Calculated properties

We ran r2SCAN+rVV10 on SrCuScTe₂Se (Cmcm) and found that its phonon free energy at 50 K is 22 meV/atom, its phonon free energy at 100 K is 16 meV/atom, its phonon free energy at 200 K is -9 meV/atom, its phonon free energy at 298 K is -46 meV/atom, its phonon free energy at 600 K is -202 meV/atom and its phonon free energy at 1000 K is -470 meV/atom.